antipolar orthorhombic (Pbca) ZrO2 with Si on 12.5% of the cation sites, with the dopants filling adjacent cation planes in turn, normal to the polar phase's c axis, stress-free, Zr28Si4O64 cell
functional: DFT-PBEsol
remark: not checked against measurements; the monoclinic phase is strongly distorted
total energy difference with respect to the monoclinic polymorph: 75.6 meV per formula unit